When the (11-20) TaInS2 surface (P-6m2, hexagonal) (film thickness 4.9 Å) is calculated with DFT-PBEsol, the surface energy is 1.3 J/m2.
We ran optB88-vdW on As at the Se position (As_{Se}) (site 4 of 4) in Hf2ZrS2Se4 (Cm, monoclinic) (1/12 substitution) and found that its calculated largest gap near EF is 0.446 eV and its calculated HOMO-LUMO energy gap ΔEHL is 0.000 eV.